When Sn_Hf in a-Hf₄₁Si₁₁N₄₈ (sample mean, one value per site) is calculated with r2SCAN meta-GGA (remark: not checked against measurements; a learned potential made the glass; other atoms move most in some hops; some hops end in hardly any well; some hops differ from the host atom's; sites were chosen for an easy hop of the host's atom), the activation energy of the vacancy hop relative to Hf's own (barrier difference less binding) is -1.26 eV.